Simulation summary

At the r2SCAN level, tetragonal TaNi$_3$ shows a unscreened plasma energy of free electrons of 4.33 eV, a least unscreened plasma energy over polarisations of 4.03 eV, a lowest plasmon of 10.19 eV, an interband onset of 0.48 eV, a sunlight absorbed by an opaque piece of 45 % and a daylight through a 10 nm film of 13 %. According to r2SCAN, CsCl-type MgRh (Pm-3m) has a unscreened plasma energy of free electrons of 7.20 eV, a lowest plasmon of 15.33 eV, a plasmonic quality −ε1/ε2 at 633 nm of 0.49, a sunlight absorbed by an opaque piece of 31 %, a daylight through a 10 nm film of 38 % and a mean interband ε2 from 800 to 2500 nm of 14. According to r2SCAN, BaAsTeO$_6$ (P312) has a unscreened plasma energy of free electrons of 1.20 eV, a least unscreened plasma energy over polarisations of 0.41 eV, a lowest plasmon of 0.70 eV, an interband onset of 2.55 eV, a width of clear window above plasmon of 1.86 eV and a sunlight absorbed by an opaque piece of 88 %. According to r2SCAN, Y3CuGa3Si2 (P-62m) has a unscreened plasma energy of free electrons of 3.67 eV, a least unscreened plasma energy over polarisations of 3.29 eV, a lowest plasmon of 14.70 eV, a sunlight absorbed by an opaque piece of 43 %, a daylight through a 10 nm film of 21 % and a width of hyperbolic range of 0.00 eV. According to r2SCAN, Hf$_2$ZrPd (P4/mmm) has a unscreened plasma energy of free electrons of 4.07 eV, a least unscreened plasma energy over polarisations of 3.83 eV, a lowest plasmon of 15.56 eV, a plasmonic quality −ε1/ε2 at 633 nm of 0.46, a sunlight absorbed by an opaque piece of 36 % and a daylight through a 10 nm film of 22 %. According to r2SCAN, EuNiIn$_2$ (Cmcm) has a unscreened plasma energy of free electrons of 3.75 eV, a least unscreened plasma energy over polarisations of 3.39 eV, a lowest plasmon of 11.90 eV, a sunlight absorbed by an opaque piece of 43 %, a daylight through a 10 nm film of 26 % and a width of hyperbolic range of 0.00 eV. According to r2SCAN, CaCuSi$_2$ (Cmcm) has a unscreened plasma energy of free electrons of 4.96 eV, a least unscreened plasma energy over polarisations of 1.88 eV, a lowest plasmon of 15.56 eV, a sunlight absorbed by an opaque piece of 47 %, a daylight through a 10 nm film of 31 % and a width of hyperbolic range of 0.27 eV. At the r2SCAN level, Co$_4$Ga$_3$Ge (P4/mmm) shows a unscreened plasma energy of free electrons of 4.49 eV, a least unscreened plasma energy over polarisations of 2.97 eV, a sunlight absorbed by an opaque piece of 47 %, a daylight through a 10 nm film of 31 % and a mean interband ε2 from 800 to 2500 nm of 24. At the r2SCAN level, LaAu$_2$ (I4$_1$/amd) shows a unscreened plasma energy of free electrons of 3.79 eV, a least unscreened plasma energy over polarisations of 3.43 eV, a lowest plasmon of 11.08 eV, a plasmonic quality −ε1/ε2 at 633 nm of 0.20, a sunlight absorbed by an opaque piece of 42 % and a daylight through a 10 nm film of 35 %. According to r2SCAN, Au$_2$AgGa (P4/mmm) has a unscreened plasma energy of free electrons of 8.45 eV, a least unscreened plasma energy over polarisations of 7.45 eV, a plasmonic quality −ε1/ε2 at 633 nm of 1.1, a sunlight absorbed by an opaque piece of 19 %, a daylight through a 10 nm film of 26 % and a width of hyperbolic range of 0.00 eV. At the r2SCAN level, Zr$_4$AuGeC$_2$ (P$\bar{6}$m2) shows a unscreened plasma energy of free electrons of 3.39 eV, a least unscreened plasma energy over polarisations of 1.95 eV, a lowest plasmon of 16.49 eV, a sunlight absorbed by an opaque piece of 45 %, a daylight through a 10 nm film of 25 % and a width of hyperbolic range of 0.00 eV. According to r²SCAN+rVV10, La$_4$AsSeS$_2$ (P2/m) has a unscreened plasma energy of free electrons of 3.87 eV, a least unscreened plasma energy over polarisations of 3.63 eV, a lowest plasmon of 1.85 eV, a width of clear window above plasmon of 0.00 eV, a sunlight absorbed by an opaque piece of 50 % and a daylight through a 10 nm film of 76 %. According to r²SCAN+rVV10, In3SbTe2 (P-3m1) has a unscreened plasma energy of free electrons of 5.75 eV, a lowest plasmon of 14.18 eV, a sunlight absorbed by an opaque piece of 40 %, a daylight through a 10 nm film of 15 %, a width of hyperbolic range of 0.00 eV and a mean interband ε2 from 800 to 2500 nm of 13. At the r2SCAN level, Ir$_4$Ga$_8$B (I4$_1$/acd) shows a unscreened plasma energy of free electrons of 1.95 eV, a least unscreened plasma energy over polarisations of 1.38 eV, a lowest plasmon of 18.23 eV, a sunlight absorbed by an opaque piece of 55 %, a daylight through a 10 nm film of 22 % and a width of hyperbolic range of 0.00 eV. At the r2SCAN level, MgPd$_2$Sb (P4/mmm) shows a unscreened plasma energy of free electrons of 7.01 eV, a least unscreened plasma energy over polarisations of 6.27 eV, a lowest plasmon of 15.10 eV, a plasmonic quality −ε1/ε2 at 633 nm of 0.81, a sunlight absorbed by an opaque piece of 33 % and a daylight through a 10 nm film of 47 %. At the r2SCAN level, NbFe$_4$Co (F$\bar{4}$3m) shows a unscreened plasma energy of free electrons of 2.86 eV, a lowest plasmon of 10.17 eV, a plasmonic quality −ε1/ε2 at 633 nm of 0.07, a sunlight absorbed by an opaque piece of 39 %, a daylight through a 10 nm film of 17 % and a mean interband ε2 from 800 to 2500 nm of 47. At the r2SCAN level, NbCoRuZn (F$\bar{4}$3m) shows a unscreened plasma energy of free electrons of 2.64 eV, a lowest plasmon of 15.79 eV, a sunlight absorbed by an opaque piece of 43 %, a daylight through a 10 nm film of 15 % and a mean interband ε2 from 800 to 2500 nm of 36. According to r2SCAN, TaPt$_9$Zn$_2$ (P4/mmm) has a unscreened plasma energy of free electrons of 4.09 eV, a least unscreened plasma energy over polarisations of 3.53 eV, a lowest plasmon of 21.81 eV, a sunlight absorbed by an opaque piece of 38 %, a daylight through a 10 nm film of 10 % and a width of hyperbolic range of 0.00 eV. At the r2SCAN level, Y3Zn4Ga2 (C2/m) shows a unscreened plasma energy of free electrons of 4.44 eV, a least unscreened plasma energy over polarisations of 4.13 eV, a lowest plasmon of 13.84 eV, a plasmonic quality −ε1/ε2 at 633 nm of 0.48, a sunlight absorbed by an opaque piece of 43 % and a daylight through a 10 nm film of 43 %. According to r2SCAN, La2RhIrAl4 (Amm2) has a unscreened plasma energy of free electrons of 3.62 eV, a least unscreened plasma energy over polarisations of 3.30 eV, a lowest plasmon of 14.21 eV, a plasmonic quality −ε1/ε2 at 633 nm of 0.15, a sunlight absorbed by an opaque piece of 43 % and a daylight through a 10 nm film of 30 %. According to r2SCAN, CaPdSi$_3$ (I4mm) has a unscreened plasma energy of free electrons of 5.15 eV, a least unscreened plasma energy over polarisations of 4.05 eV, a lowest plasmon of 16.16 eV, a sunlight absorbed by an opaque piece of 40 %, a daylight through a 10 nm film of 31 % and a width of hyperbolic range of 0.00 eV. At the r2SCAN level, Ca3Rh4Al12 (P63/mmc) shows a unscreened plasma energy of free electrons of 2.22 eV, a least unscreened plasma energy over polarisations of 1.74 eV, a lowest plasmon of 16.13 eV, a sunlight absorbed by an opaque piece of 48 %, a daylight through a 10 nm film of 24 % and a width of hyperbolic range of 0.00 eV. At the r2SCAN level, Pd2Zn3 (R-3m) shows a unscreened plasma energy of free electrons of 6.57 eV, a least unscreened plasma energy over polarisations of 4.89 eV, a lowest plasmon of 12.91 eV, a plasmonic quality −ε1/ε2 at 633 nm of 0.77, a sunlight absorbed by an opaque piece of 32 % and a daylight through a 10 nm film of 34 %. According to r2SCAN, Ni$_3$Pt (Pmm2) has a unscreened plasma energy of free electrons of 5.75 eV, a least unscreened plasma energy over polarisations of 5.30 eV, a lowest plasmon of 23.40 eV, a plasmonic quality −ε1/ε2 at 633 nm of 0.72, a sunlight absorbed by an opaque piece of 28 % and a daylight through a 10 nm film of 20 %. At the r2SCAN level, HfPtSi2 (Cmcm) shows a unscreened plasma energy of free electrons of 3.43 eV, a least unscreened plasma energy over polarisations of 2.74 eV, a lowest plasmon of 19.95 eV, a sunlight absorbed by an opaque piece of 43 %, a daylight through a 10 nm film of 23 % and a width of hyperbolic range of 0.00 eV. According to r2SCAN, TiIr$_2$Al$_8$ (Immm) has a unscreened plasma energy of free electrons of 3.34 eV, a least unscreened plasma energy over polarisations of 2.15 eV, a lowest plasmon of 18.69 eV, a sunlight absorbed by an opaque piece of 49 %, a daylight through a 10 nm film of 25 % and a width of hyperbolic range of 0.17 eV. According to r2SCAN, SrRh$_3$Si$_7$ (R$\bar{3}$c) has a unscreened plasma energy of free electrons of 2.49 eV, a least unscreened plasma energy over polarisations of 2.26 eV, a lowest plasmon of 17.81 eV, a sunlight absorbed by an opaque piece of 52 %, a daylight through a 10 nm film of 25 % and a width of hyperbolic range of 0.00 eV. According to r2SCAN, Ag$_2$AuGa$_2$ (C2/c) has a unscreened plasma energy of free electrons of 5.66 eV, a least unscreened plasma energy over polarisations of 4.72 eV, a lowest plasmon of 11.11 eV, a plasmonic quality −ε1/ε2 at 633 nm of 0.61, a sunlight absorbed by an opaque piece of 26 % and a daylight through a 10 nm film of 16 %. At the r2SCAN level, Ba$_2$MgPd$_3$Sn$_4$ (P$\bar{4}$m2) shows a unscreened plasma energy of free electrons of 4.29 eV, a least unscreened plasma energy over polarisations of 3.18 eV, a lowest plasmon of 11.45 eV, a plasmonic quality −ε1/ε2 at 633 nm of 0.71, a sunlight absorbed by an opaque piece of 40 % and a daylight through a 10 nm film of 48 %. At the r2SCAN level, VCr$_2$Ir$_5$ (Immm) shows a unscreened plasma energy of free electrons of 5.59 eV, a least unscreened plasma energy over polarisations of 5.28 eV, a sunlight absorbed by an opaque piece of 33 %, a daylight through a 10 nm film of 9 %, a width of hyperbolic range of 0.00 eV and a mean interband ε2 from 800 to 2500 nm of 52. At the r2SCAN level, Nb$_4$Sn$_2$CN (P$\bar{3}$m1) shows a unscreened plasma energy of free electrons of 5.32 eV, a least unscreened plasma energy over polarisations of 4.23 eV, a lowest plasmon of 18.09 eV, a plasmonic quality −ε1/ε2 at 633 nm of 0.31, a sunlight absorbed by an opaque piece of 38 % and a daylight through a 10 nm film of 27 %. According to r2SCAN, SmRh$_6$Ge$_4$ (P$\bar{6}$m2) has a unscreened plasma energy of free electrons of 3.14 eV, a least unscreened plasma energy over polarisations of 2.91 eV, a lowest plasmon of 18.89 eV, a sunlight absorbed by an opaque piece of 45 %, a daylight through a 10 nm film of 23 % and a width of hyperbolic range of 0.00 eV.